hexagonal Ra<sub>3</sub>Pd<sub>2</sub>AgHg<sub>3</sub> (P-62m) | isotropic Eliashberg theory in PBEsol | isotropic Eliashberg T<sub>c</sub>: 0.3 K
hexagonal NbP (niobium monophosphide) (P6<sub>3</sub>/mmc) | isotropic Eliashberg theory in PBEsol | isotropic Eliashberg T<sub>c</sub>: 0.0 K
orthorhombic La<sub>3</sub>Ge (Cmcm) | isotropic Eliashberg theory in PBEsol | isotropic Eliashberg T<sub>c</sub>: 5.8 K
tetragonal Ti<sub>2</sub>Pd<sub>2</sub>Al (I4/mmm) | isotropic Eliashberg theory in PBEsol | isotropic Eliashberg T<sub>c</sub>: 0.2 K
trigonal Tc (technetium) (P-3m1) | isotropic Eliashberg theory in PBEsol | isotropic Eliashberg T<sub>c</sub>: 15.6 K [measured: Tc (hcp, P63/mmc): superconducting temperature 7.8 K (approximate value)]
cubic Sc<sub>3</sub>MgN (Pm-3m) | isotropic Eliashberg theory in PBEsol | isotropic Eliashberg T<sub>c</sub>: 1.2 K
cubic Ac<sub>2</sub>MgTl (Fm-3m) | isotropic Eliashberg theory in PBEsol | isotropic Eliashberg T<sub>c</sub>: 0.4 K
orthorhombic AlGaSr<sub>2</sub>Si<sub>2</sub> (Pmm2, #25) | isotropic Eliashberg theory in PBEsol | isotropic Eliashberg T<sub>c</sub>: 5.9 K